HfF4(100), reaction Hf(acnac)2* + F* + Hacnac(g) → Hf(acnac)3* + HF(g) (acnac = 4-iminopent-2-en-2-olate) at a top Hf atom (originally bonded to 6 F), 1.52 nm² cell
functional: ωB97M-V//r2SCAN+rVV10
remark: not checked against measurements; a state may be metastable
ΔE_rxn for the ligand-uptake step: 0.99 eV